{"compound": "Ta2N", "space_group": "P-3m1", "system": "randomly placed F atoms on N sites, 3.0 per 100 lattice sites, or 9% of the N sites", "method": "PBEsol", "remark": "many defects may have changed form on relaxing", "density [g/cm³]": 15.6, "volume change from the perfect crystal with as many sites (uncertain by 0.5 points or more) [%]": 1.0}
{"compound": "a-In-Ga-O (cation ratio In:Ga = 1:5)", "system": "O atom (neighbours Ga at 1.82 Å (which has 4 O), Ga at 1.97 Å (4 O), In at 2.10 Å (5 O); 2.28 Å from the defect) at an O vacancy (charge +2; the missing O was bonded to 1 In and 2 Ga; nearest metals Ga at 2.2 Å, In at 2.3 Å, Ga at 2.7 Å, Ga at 2.9 Å and Ga at 3.3 Å), spectral broadening 1 eV, measured ZnO peak used as the energy calibration standard", "method": "r²SCAN with half a core hole", "remark": "such values missed their lab check; a learned potential made the glass", "onset of the O K-edge absorption (where the cross-section reaches 0.25 Mb) [eV]": 531.88, "centroid of the O K-edge absorption (over 528 to 548 eV) [eV]": 538.83, "peak energy of the O K-edge absorption (1st of 2 peaks) [eV]": 534.8, "peak energy of the O K-edge absorption (2nd of 2 peaks) [eV]": 539.3}
{"compound": "a-In–Ga–Zn–O with cation ratio In:Ga:Zn = 1:2:1", "system": "Ga atom (with a share of the trapped electrons; neighbours O at 1.89, 1.92 and 1.95 Å; nearest metal Ga at 2.46 Å; 4.03 Å from the defect) at interstitial H (charge -1; as a hydroxyl; nearest metals In at 2.7 Å, In at 2.9 Å, Ga at 3.1 Å, Ga at 3.2 Å and In at 3.2 Å)", "method": "r2SCAN", "remark": "a learned potential made the glass; metals trap two of the electrons, and in HSE06 such forms are almost never as stable as charge +1; includes a lasting rearrangement of the glass", "gain of s electrons in the atom's sphere (relative to the same atom without the defect)": 0.10}
{"compound": "α-cristobalite SiO2(101) with 4.9 NH2 per nm²", "system": "etch step (*O)3Si(NH2) + HF(g) → (*O)2SiF(NH2) + *OH (HF breaking the Si-O back bond), 1.63 nm² cell", "method": "RPBE//r²SCAN+rVV10", "remark": "r2SCAN+rVV10 missed its lab check on barriers; a higher saddle may lie on the way; the saddle covers only a later part of the step; the saddle covers only part of the step; the surface is metastable, as it has a lower form", "reverse barrier [eV]": 0.49}
{"compound": "a-In-Ga-O (cation ratio In:Ga = 1:1)", "system": "O atom (neighbours Ga at 1.84 Å (which has 4 O), In at 2.09 Å (5 O), Ga at 2.19 Å (5 O)), defect-free quenched configuration #8, spectral broadening 1 eV, measured ZnO peak used as the energy calibration standard", "method": "r²SCAN with a full core hole", "remark": "not checked against measurements; a learned potential made the glass", "peak cross-section of the O K-edge absorption (1st of 5 peaks) [Mb]": 1.04, "peak cross-section of the O K-edge absorption (2nd of 5 peaks) [Mb]": 0.67, "peak cross-section of the O K-edge absorption (3rd of 5 peaks) [Mb]": 0.65, "peak cross-section of the O K-edge absorption (4th of 5 peaks) [Mb]": 0.71, "peak cross-section of the O K-edge absorption (5th of 5 peaks) [Mb]": 0.54}
{"compound": "fluorine-containing Σ = 7 (321)[-111] symmetrical tilt boundary in face-centred cubic Ir", "system": "substitutional solute on the Ir site, 1.21 atoms nm⁻²", "method": "LAK + Landauer transport", "remark": "the same calculation in r2SCAN missed its lab check on pure metals' clean boundaries; may not be converged", "specific resistance added to the clean boundary's [fΩ m²]": 0.006, "specific resistance [fΩ m²]": 0.823, "mean electron reflection probability [%]": 61.8, "Landauer conductance per area [×10¹⁵ S/m²]": 0.7518}
{"compound": "gas-phase conversion of W(OH)3F3 to W(OH)4F2 via protonolysis by H2O with release of HF", "method": "ωB97M-V//ωB97X-D3(BJ)", "remark": "this method missed its lab check on transition metals' reaction enthalpies", "reaction enthalpy at 298 K [kJ/mol]": 33.2, "Gibbs energy of reaction at 100 °C and 1 bar [kJ/mol]": 33.0, "Gibbs energy of reaction at 200 °C and 1 bar [kJ/mol]": 32.8, "Gibbs energy of reaction at 300 °C and 1 bar [kJ/mol]": 32.4, "Gibbs energy of reaction at 400 °C and 1 bar [kJ/mol]": 31.9}
{"compound": "reaction CH3OH* → CH3* + OH* on Rh(111) precovered with 1.3 hfac per nm²", "system": "1.57 nm² cell, hfac: hexafluoroacetylacetonate", "method": "optB88-vdW//rev-vdW-DF2", "remark": "the same calculation in rev-vdW-DF2 missed its lab check on clean surfaces' barriers; the barrier may be too high, as the path starts above the reactants' lowest state", "activation barrier from the adsorbed reactant [eV]": 2.16, "reverse activation barrier from the separately adsorbed products [eV]": 2.03, "energy of the transition state relative to the gas-phase reactant [eV]": 0.93}
{"compound": "HCOO adsorbed on the (0001) surface of ruthenium precovered with 1.3 dmbd per nm²", "system": "1.59 nm² cell, dmbd: 2,3-dimethylbutadiene", "method": "RPBE//rev-vdW-DF2", "remark": "the same calculation in rev-vdW-DF2 missed its lab check on clean surfaces", "formation energy (against H2O(g), CH4(g) and H2(g)) [eV]": 1.61}
{"compound": "hydroxylated α-Al2O3(0001) with 15.3 bridging OH/nm²", "system": "reaction O-AlMe(OiPr)* + O3 → O-AlMe(OCMe2-OOOH)* (oxidant's insertion; following O-H* + AlMe2(OiPr) → O-AlMe(OiPr)* + CH4; the grafted Al is bonded to one O and one OH of the surface), surface supercell of 1.37 nm²", "method": "transition-state theory on RPBE//r²SCAN+rVV10", "remark": "not checked against measurements; a barrierless path may exist; a higher saddle may lie on the way; a lower path may exist; a spin crossing wasn't calculated; one determinant describes ozone poorly", "log10 of the rate of crossing the barrier in s⁻¹ (from the gas at 1 Torr, per free site, 200 °C)": 1.1, "log10 of the rate of crossing the barrier in s⁻¹ (from the gas at 1 Torr, per free site, 300 °C)": 1.3, "log10 of the rate of crossing the barrier in s⁻¹ (from the gas at 1 Torr, per free site, 400 °C)": 1.5}
{"compound": "atomic H adsorbed on Si-terminated tetragonal MoSi2(112) precovered with 1.8 C6H6 per nm²", "system": "1.65 nm² cell", "method": "rev-vdW-DF2", "remark": "this method missed its lab check on clean surfaces; an adsorbed state may be short-lived", "formation energy (against H2(g)) [eV]": -0.36}
{"compound": "polar α-In2Se3-type monolayer In2Te3 covered with a monolayer of PtSe2", "system": "2×2 on √3×√3 cells, rotated by 30°, the polar layer strained to fit", "method": "r²SCAN+rVV10", "remark": "not checked against measurements", "biaxial strain of the α-In2Se3-type In2Te3 layer [%]": -1.54, "magnitude of the electrostatic potential step across a lone α-In2Se3-type In2Te3 layer on this lattice [V]": 1.026, "biaxial strain of the PtSe2 layer [%]": 0.00}
{"compound": "hydroxylated m-HfO2(-111) (2.3 terminal OH and 2.3 μ-OH per nm²)", "system": "band of the skeletal bend at C bonded to two C and N (mixed with the bend of CH bonded to two C; the highest in wavenumber of 3 such; one mode per cell) at the reacting site after the step OH* + aniline → NHPh* + H2O, simulation cell of 1.3 nm²", "method": "PBEsol", "remark": "not checked against measurements; the product may have lower forms", "infrared intensity (per cell, field normal to the surface) [km/mol]": 14}
{"compound": "HfSiO4", "space_group": "I41/amd", "system": "defect pair of phosphorus incorporated on the silicon sublattice and boron incorporated on the silicon sublattice, charge -1, spin 1/2, about C1 symmetry, nucleus: Hf with 8 O at 2.11 to 2.27 Å, 3.48 Å from the atom with the most spin", "method": "HSE06", "remark": "this charge is never the stable one; the isotropic part lacks core polarization", "principal ¹⁷⁷Hf hyperfine value (smallest in size) [MHz]": -6.15, "principal ¹⁷⁷Hf hyperfine value (middle in size) [MHz]": -7.11, "principal ¹⁷⁷Hf hyperfine value (largest in size) [MHz]": -7.13}
{"compound": "otherwise clean AlSb(110)", "system": "reaction H2(g) + Cl* → H* + HCl(g) (exchange with a surface group; the molecule's H atom bonds to the surface group's Cl atom, and the rest of the molecule stays on the surface) at a surface Al atom, a neighbouring Sb bears H, 1.61 nm² cell", "method": "transition-state theory on rev-vdW-DF2//r²SCAN+rVV10", "remark": "not checked against measurements", "log10 of the rate of crossing the barrier in s⁻¹ (from the gas at 1 Torr, per free site, 400 °C)": -8.4, "log10 of the rate of crossing the barrier in s⁻¹ (from the gas at 1 Torr, per free site, 550 °C)": -6.1, "log10 of the rate of crossing the barrier in s⁻¹ (from the gas at 1 Torr, per free site, 700 °C)": -4.5}
{"compound": "bilayer of SnSSe (S-Sn-Se from the bottom) on PtSe2 in AbC AcB stacking", "system": "sites labeled bottom to top, uppercase for anions and lowercase for cations, strained to the same lattice parameter", "method": "optB86b-vdW", "remark": "not checked against measurements; rough, as the gap is nearly or fully closed", "valence band maximum relative to the vacuum above [eV]": -5.363, "conduction band minimum relative to the vacuum above [eV]": -5.277}
{"compound": "amorphous In-Ga-Zn oxide (In:Ga:Zn = 10:1:1)", "system": "In atom (bonded to 5 O; 3.66 Å from the defect) at an O vacancy (charge 0; the missing O was bonded to 3 In; nearest metals In at 2.1 Å, In at 2.2 Å, In at 2.8 Å, In at 3.6 Å and In at 3.6 Å)", "method": "LAK on r²SCAN geometries", "remark": "such values missed their lab check, which had only other elements; a learned potential made the glass; it may ionize in a larger cell; includes a lasting rearrangement of the glass", "quadrupole coupling C_Q of ¹¹⁵In [MHz]": -135}
{"compound": "SiF3CH3 adsorbed on Si-terminated ZrSi2(021) (c < a < b)", "method": "detailed balance with unit sticking on optB88-vdW//rev-vdW-DF2", "remark": "the same calculation in rev-vdW-DF2 missed its lab check on binding energies", "log10 of the desorption rate constant in s⁻¹ (200 °C)": 12.0, "log10 of the desorption rate constant in s⁻¹ (300 °C)": 12.5, "log10 of the desorption rate constant in s⁻¹ (400 °C)": 12.8}
{"compound": "zinc-blende InP", "space_group": "F-43m", "system": "Os on In's site, net spin 0 μB at charge +1 and 1 μB at charge 0", "method": "HSE06", "remark": "from an extrapolated curve; such barriers missed their lab check, and real ones can be far lower", "classical capture barrier from the configuration-coordinate curves (electron capture at charge +1) [eV]": 0.04}
{"compound": "Si2CN4", "space_group": "Aea2", "system": "tin incorporated on the carbon sublattice", "method": "DD-RSH-CAM", "remark": "this charge state isn't settled", "distance from the Sn atom to its nearest neighbour, N (charge +3) [Å]": 1.98, "displacement of the Sn atom from the lattice site (charge +3) [Å]": 2.02, "distance from the Sn atom to its nearest neighbour, N (charge +2) [Å]": 1.90, "displacement of the Sn atom from the lattice site (charge +2) [Å]": 1.70, "distance from the Sn atom to its nearest neighbour, N (charge +1) [Å]": 1.98, "displacement of the Sn atom from the lattice site (charge +1) [Å]": 1.33}
{"compound": "unmodified MgO (100) surface", "system": "ordered monolayer of the sulfonic acid C12H26O3S (R-SO3H → RSO3* + H*, R = dodecyl, H* on a surface anion), 3.25 × 10¹⁴ molecules/cm², 2 per cell", "method": "r²SCAN+rVV10 on rev-vdW-DF2 geometries", "remark": "not checked against measurements", "reaction energy per molecule (from the uncoated surface and the gas, negative if favourable) [eV]": -3.16}
{"compound": "wurtzite AlN", "system": "defect pair of titanium incorporated on the aluminum sublattice and sulfur incorporated on the nitrogen sublattice, charge +1, spin 1/2, about Cs symmetry, nucleus: N with 3 Al at 1.88 to 1.91 Å and 1 Ti at 1.91 Å, 1.91 Å from the atom with the most spin", "method": "PBEsol on HSE06 geometries", "isotropic ¹⁴N hyperfine coupling a [MHz]": -2.41, "axial ¹⁴N hyperfine coupling b (A∥ = a + 2b) [MHz]": 0.28, "quadrupole coupling eQVzz/h of ¹⁴N [MHz]": -1.13, "net spin on the atom (in its Voronoi cell) [electrons]": -0.007}
{"compound": "the aqueous cleavage of the Si-N bond of Si(OH)3-NHSi(NH2)3 (a cluster model of silicon nitride) by F⁻", "system": "3 further explicit waters, etchant at 1 mol/L, associative path", "method": "PBE0-D3(BJ)/SMD//B3LYP-D4", "remark": "this method missed its lab check", "Gibbs energy of the product complex relative to the separated reactants (25 °C) [kJ/mol]": -0.3}
{"compound": "MoP", "space_group": "P-6m2", "system": "Ni migration by the vacancy mechanism, on Mo's site, paired with a vacancy of Mo", "method": "r2SCAN", "Bader charge of Ni (at the transition state) [e]": 0.26, "magnetic moment of Ni (at the transition state) [μB]": 0.05, "relaxation volume (at the transition state) [Å³]": 1.6, "shortest Ni-P distance (at the transition state) [Å]": 2.28}